Calculated properties

With DFT (PBE), we obtain for VFeCoZn (space group P-43m) an a-axis length of 5.709 Å.